formula & symmetry & case & method & result \\
\hline
Fe3CoB2 & Fmm2 & double counting: fixed, kelvin: 600 & PBEsol+DMFT at 600 K with a fixed double counting, paramagnetic & PM-state E$_{gap}$ (DMFT) 0.0 eV; mass enhancement m*/m from DFT+DMFT 2.4; Sommerfeld coefficient γ per formula unit from DMFT 79.3 mJ/(mol K²); maximum persistent local moment μ$_{loc}$ (one Cartesian component, paramagnetic DMFT) 1.3 μ_B; largest DMFT instantaneous local moment m$_{inst}$ along the spin quantisation axis 2.11 μ_B \\
GeTa$_{3}$Se$_{6}$ & P6$_{3}$/mcm & - & DFT (r2SCAN) & cell volume per atom 22.3 Å3/atom \\
magnesium vanadium oxide (Mg$_{2}$VO$_{3}$) & P$\bar{3}$m1 & - & DFT (r2SCAN) & highest magnetic moment on any atom 2.09 μ_B; μ_0M_s 0.00 T; energy by which FM order is favored over the best competing order -357 meV per magnetic atom \\
CsSH & I4/m & - & r2SCANh & net spin moment 0.00 μB per atom \\
Si$_{7}$H$_{10}$ & R3 & - & hybrid DFT (HSE06) & theoretical band-gap energy 3.94 eV \\
NaOH & P2$_{1}$/c & - & r2SCAN+rVV10 & net spin moment 0.00 μB per atom \\
Hg$_{2}$CuAsSe$_{4}$ & Cm & - & DFT (r2SCAN) & cell volume per atom 26.8 Å3/atom \\
hafnium ruthenium boride (HfRu$_{5}$B) & P2/m & nonmagnetic calculation & DFT (r2SCAN) & density 12.28 g/cm^3; atomisation energy per atom 6.56 eV atom⁻¹; electronic DOS g(E$_{F}$) 0.523 per eV per atom \\